DFT results

Formula  Symmetry  Functional  Remark  Result
Au2AsP2  No. 12  HSE06+SOC  -  intrinsic thermopower along the most conductive direction at 300 K -74 μV K⁻¹; intrinsic thermopower along the most conductive direction at 600 K -55 μV K⁻¹; intrinsic thermopower along the most conductive direction at 900 K -41 μV K⁻¹; Seebeck coeff. (intrinsic, 2nd most conductive direction, 300 K) 51 μV K⁻¹; Seebeck coeff. (intrinsic, 2nd most conductive direction, 600 K) 61 μV K⁻¹; Seebeck coeff. (intrinsic, 2nd most conductive direction, 900 K) 71 μV K⁻¹
SnHgAg2Se4  No. 31  r2SCAN+SOC  The undoped crystal's own electrons and holes change the coefficient by 10 μV/K or more up to 10¹⁹ per cm³ at 300 K, up to 10²⁰ at 600 K and up to 10²⁰ at 900 K, and the second set's often at heavier doping and lower temperature too. Those values, of which some even have their sign reversed, hang on the gap, and on giving electrons and holes the same relaxation time. r2SCAN usually makes a gap too narrow. HSE06 gives these bands a gap of 0.41 eV  thermoelectric power of the undoped crystal at 300 K -47 μV K⁻¹; thermoelectric power of the undoped crystal at 600 K -55 μV K⁻¹; thermoelectric power of the undoped crystal at 900 K -58 μV K⁻¹
NaHg2O2I  P6222  r2SCAN+SOC  -  undoped a-axis Seebeck coefficient at 900 K -459 μV K⁻¹; undoped thermopower at 900 K with ∇T along c -815 μV K⁻¹
Al5C3N  No. 186  HSE06+SOC  -  thermoelectric power of the undoped crystal at 900 K -614 μV K⁻¹
Bi2PdFeZr2  No. 122  r2SCAN+SOC  The undoped crystal's own electrons and holes change the coefficient by 10 μV/K or more up to 10¹⁸ per cm³ at 600 K and up to 10¹⁹ at 900 K, and the second set's often at heavier doping and lower temperature too. Those values, of which some even have their sign reversed, hang on the gap, and on giving electrons and holes the same relaxation time. HSE06 gives these bands a gap of 1.00 eV  thermoelectric power of the undoped crystal at 600 K -115 μV K⁻¹; thermoelectric power of the undoped crystal at 900 K -81 μV K⁻¹
GaCd2CuTe4  No. 121  r2SCAN+SOC  The undoped crystal's own electrons and holes change the coefficient by 10 μV/K or more up to 10¹⁹ per cm³ at 900 K, and the second set's often at heavier doping and lower temperature too. Those values hang on the gap, and on giving electrons and holes the same relaxation time. r2SCAN usually makes a gap too narrow. HSE06 gives these bands a gap of 1.09 eV  thermoelectric power of the undoped crystal at 600 K -370 μV K⁻¹; thermoelectric power of the undoped crystal at 900 K -243 μV K⁻¹
GaCuSr2O3S  No. 129  r2SCAN+SOC  The undoped crystal's own electrons and holes change the coefficient by 10 μV/K or more up to 10¹⁸ per cm³ at 900 K, and the second set's often at heavier doping and lower temperature too. Those values hang on the gap, and on giving electrons and holes the same relaxation time. r2SCAN usually makes a gap too narrow. HSE06 gives these bands a gap of 2.05 eV  undoped a-axis Seebeck coefficient at 600 K -572 μV K⁻¹; undoped a-axis Seebeck coefficient at 900 K -409 μV K⁻¹; undoped thermopower at 600 K with ∇T along c -1035 μV K⁻¹; undoped thermopower at 900 K with ∇T along c -692 μV K⁻¹
ordered Hg0.5Zn0.5Se  No. 122  HSE06+SOC  -  undoped a-axis Seebeck coefficient at 600 K -597 μV K⁻¹; undoped a-axis Seebeck coefficient at 900 K -390 μV K⁻¹; undoped thermopower at 600 K with ∇T along c -577 μV K⁻¹; undoped thermopower at 900 K with ∇T along c -374 μV K⁻¹